{"formula": "AlN (wurtzite), B content 4.17% of cation sites", "case": "(0001)-oriented film at +2% biaxial strain, single Al₄₆B₂N₄₈ special quasirandom structure", "xc": "r²SCAN+rVV10", "unit-cell volume per cation site [Å^3]": 20.89, "unit-cell c/a ratio": 1.553, "average internal structural parameter u": 0.3868, "mean biaxial stress (tension positive) [GPa]": 9.1}
{"formula": "layered hexagonal AlN alloyed with Sc (25% of the cation sublattice), flat layers imposed", "case": "pinned to the wurtzite polymorph's (0001) surface mesh, biaxial in-plane strain of 0%, cation disorder from a single Al₃₆Sc₁₂N₄₈ SQS", "xc": "r²SCAN+rVV10", "unit-cell volume per cation site [Å^3]": 20.04, "unit-cell c/a ratio": 1.386, "mean biaxial stress (tension positive) [GPa]": -28.1}
{"formula": "polar orthorhombic HfO₂ (space group 29) with cation-site Yb at 12.5% and compensating O vacancies on 3.12% of the O sublattice", "case": "cell relaxed to zero stress, single Hf₂₈Yb₄O₆₂ SQS, lowest-energy polarization inversion path found with no imposed uniformity, 32 f.u.", "xc": "r²SCAN+rVV10", "remark": "4f levels left out", "saddle-point volume per cation site [Å^3]": 33.61, "calculated VBM–CBM gap (at the transition state) [eV]": 4.54}
{"formula": "polar orthorhombic HfO₂ (space group 29) with cation-site Al at 6.25% and compensating O vacancies on 1.56% of the O sublattice", "case": "(001)-oriented film at 0% biaxial strain, single Hf₃₀Al₂O₆₃ special quasirandom structure", "xc": "r²SCAN+rVV10", "unit-cell volume per cation site [Å^3]": 32.85, "avg. polar displacement of anions vs. ideal fluorite lattice sites [Å]": 0.242, "mean biaxial stress (tension positive) [GPa]": 0.1}